Computed values

Formula; Symmetry; Case; Method; Copper heat of solution [eV]; Solution enthalpy ΔH_sol of Cu at the solid solubility limit [eV]; V(cell with one Cu solute) − V(pristine cell) [Å³]; Enthalpy of solution at saturation relative to that from the pure element [eV]
orthorhombic Ti2BC; Pmma, No. 51; dilute Cu solute; r²SCAN; 1.33; 1.43; 11.0; 0.10
trigonal Ti4ScN4; P-3m1, No. 164; dilute Cu solute; r²SCAN; 2.09; 2.16; 10.4; 0.07
VFe3B4; Pmmn; dilute Cu solute; r²SCAN; 1.14; 1.14; 0.6; 0.00
Ta3C2; R-3m; dilute Cu solute; r²SCAN; 2.43; 2.43; -1.6; 0.00